DFT results

BiTiO$_{3}$ (R3m) was studied in LAK (remark: doubtful: it includes the strain energy of another functional's geometry), where its E$_{f}$ equals -2.2 eV/atom. Within MACE-MPA-0 (machine-learned potential), NbTiO$_{4}$ (P2$_{1}$/c) is found to have an E$_{f}$ of -2.9 eV/atom. Within PBEsol, MnGeS$_{2}$ (Pmmm) is found to have an E$_{f}$ of -0.4 eV/atom. Within SevenNet-l3i5+D3(BJ) (machine-learned potential), CSi3O8 (P3m1) is found to have an E$_{f}$ of -2.2 eV/atom. In$_{2}$GaPAs$_{2}$ (Imm2) was studied in SCAN (remark: doubtful: it includes the strain energy of another functional's geometry), where its E$_{f}$ equals -0.3 eV/atom. Co$_{3}$NiSi$_{4}$ (R3) was studied in LDA, where its E$_{f}$ equals -0.7 eV/atom. Ag$_{4}$AsI (I4/mmm) was studied in PET-OMAD-S (machine-learned potential), where its E$_{f}$ equals 0.3 eV/atom. LuTaO$_{4}$ (P2$_{1}$) was studied in MACE-MPA-0 (machine-learned potential), where its E$_{f}$ equals -3.4 eV/atom. ordered CdS$_{0.125}$Se$_{0.5}$Te$_{0.375}$ (P3m1) was studied in LDA (remark: doubtful: it includes the strain energy of another functional's geometry), where its E$_{f}$ equals -0.4 eV/atom. Within TPSS, SrVAs2 (I4/mmm) (remark: doubtful: it includes the strain energy of another functional's geometry) is found to have an E$_{f}$ of -0.7 eV/atom. Within PBE, CaSrO2 (P4/mmm) (remark: doubtful: it includes the strain energy of another functional's geometry) is found to have an E$_{f}$ of -2.8 eV/atom. Mg5HgS6 (P3m1) was studied in PET-OMat-S (machine-learned potential), where its E$_{f}$ equals -1.2 eV/atom.